First-principles data

formula	system	theory	remark	result
Si(111) with one H on each top Si atom	etch step (*Si)3SiF + HF(g) + HF(g) → (*Si)2SiF2 + *SiH + HF(g) (HF breaking the Si-Si back bond, with a second HF as the proton's relay), 1.15 nm² slab cell	r2SCAN+rVV10	-	ZPE correction to the activation energy from the adsorbed state -0.14 eV; zero-point contribution to the energy of the transition state above the separated reactants 0.01 eV; zero-point energy correction to the co-adsorption energy of the reactant pair before reaction 0.15 eV; zero-point vibrational energy correction to the overall reaction energy, separated reactants to separated products 0.03 eV
amorphous SiO2 slab terminated with OH at an areal density of 4.1 nm⁻²	etch step (*O)2SiF2 + H2O(g) + H2O(g) → (*O)SiF2(OH) + *OH + H2O(g) (H2O breaking the Si-O back bond, with a second H2O as the proton's relay; once the site has reacted with 1 HF), Si site with initial bond lengths Si-F 1.57, 1.58 Å and Si-O 1.60, 1.61 Å, breaking the 1.61 Å bond, 1.45 nm² cell	r2SCAN+rVV10	one patch of a glass that a learned potential made; one site of one small amorphous model; the surface is metastable, as it has a lower form	zero-point energy correction to the barrier relative to the adsorbed reactant -0.03 eV; zero-point energy difference, transition state minus isolated reactants 0.15 eV; zero-point contribution to the pre-reaction co-adsorption energy of the two molecules 0.19 eV; zero-point contribution to ΔE_rxn from separated reactants to separated products 0.10 eV
β-Si3N4(0001) with 6.0 NH2 and 6.0 NH per nm²	etch step (*N)2(*NH)SiF + HCl(g) + NH3(g) → (*N)2SiClF···*NH2 + NH3(g) (HCl adding across the Si-N back bond (to *NH), with NH3 as the proton's relay), 1.50 nm² cell	r2SCAN+rVV10	the saddle covers only a later part of the step	zero-point correction to the activation barrier (from the start of the path) -0.08 eV; zero-point energy difference, transition state minus isolated reactants 0.15 eV
Cl/Si(001)-(2×1)	reaction SiH2(g) + Cl* → SiH2Cl* (insertion in a surface bond) at a surface Ge atom next to Si, in-plane supercell area 2.36 nm²	r2SCAN+rVV10	-	ZPE correction to the activation barrier, relative to the adsorbed state -0.04 eV